Compound; Space group; Case; Method; Remark; Surface formation energy [J m-2]
Zr6RuSi2; P-62m; (21-31) surface; DFT (r2SCAN); -; 1.86
kesterite Ag2FeS4Sn; -; (123) surface plane; DFT (r2SCAN); may be polar; 0.42
Sc7As5Te2; R-3m; (0001) surface; DFT (PBEsol); -; 1.11
CaNb2O6; Pbcn; (311) surface plane; DFT (r2SCAN); -; 0.98
CuGeRbS3; P4cc; (201) surface plane; DFT (r2SCAN); perhaps lowered by a distortion; 0.24
Zr3O2; Amm2; (010) surface; DFT (PBEsol); -; 2.01
BMo2; Fddd; (111) surface plane; DFT (r2SCAN); -; 3.33
ordered RbBr0.5Cl2.5; R-3m; (11-26) surface plane; r2SCAN+rVV10; -; 0.23
MgAl2Te4; I-42m; (001) surface, another cut; r2SCAN+rVV10; may be polar; 0.75
MnZrF6·5H2O; C2; (010) surface plane; r2SCAN+U+rVV10; -; 0.43
S8Sc4Sn; C2/m; (102) surface plane; DFT (r2SCAN); -; 0.41
Ga2O7Ti2; I4/m; (350) surface plane; DFT (r2SCAN); -; 1.10